Q: What does r²SCAN give for AgCu2In (Pm)?
A: The average In-site bond length (12 nearest neighbors) is 2.821 Å.